With r2SCAN+rVV10, we obtain for a surface Si atom (bonded to 4 Ni and Si, and to Al of the adsorbate; 0.1 Å above the adsorbate-free surface's top heavy atom) beside intact adsorbed AlHMe2 on pristine NiSi(010) in the Pnma setting with b as the smallest lattice parameter (adsorption density 0.89 nm⁻²) (remark: the thin slab distorts; the surface is metastable, as it has a lower form; partly dissociated, with a bond stretched by over 18%; at best metastable, as a reacted form is lower) a minimum Si–Ni bond length of 2.27 Å, a maximum Si–Ni bond length of 2.45 Å, a Si-Si bond distance of 2.47 Å and a Si–Al bond length to the adsorbate of 2.49 Å.